| crystal | system | theory | Ca off-centering distance d<sub>off</sub> [Å] |
|---|---|---|---|
| α-Al<sub>2</sub>O<sub>3</sub> | Ca<sub>Al</sub>, net charge -1 e | r2SCAN | 0.27 |